{"formula": "Pt2Co5Fe7", "sg": "Cmmm", "xc": "EAM (force field)", "remark": "doubtful: it relaxed to a cell whose proportions differ from the given one's by over 8%", "GH [GPa]": 74.06, "isotropic Young's modulus in the Voigt–Reuss–Hill (VRH) scheme [GPa]": 199.1, "largest normal-mode wavenumber at the simulation cell's Brillouin-zone center [cm⁻¹]": 316.9}